First-principles data

With r2SCAN+rVV10, we obtain for a surface Ru atom (bonded to 6 Al and 4 Ru, and to O of the adsorbate; level with the adsorbate-free surface's top heavy atom; one of 2 alike) beside intact adsorbed OH on bare (110) face of RuAl (adsorbate coverage of 1.00 per nm²) a length of the shortest ruthenium–aluminum bond of 2.50 Å, a d_max(Ru–Al) of 2.79 Å, a shortest Ru-Ru bond distance of 2.89 Å, a longest Ru-Ru bond distance of 3.01 Å and a length of the Ru-O bond to the adsorbed species of 2.23 Å.